Calculated properties

When Y at the Hf position complexed with Sn at the Hf position in monoclinic HfO2 (space group P2_1/c) is calculated with HSE06, the net spin moment (charge +1) is 2 μB, the net spin moment (charge 0) is 1 μB, the net spin moment (charge -1) is 0 μB and the net spin moment (charge -3) is 0 μB.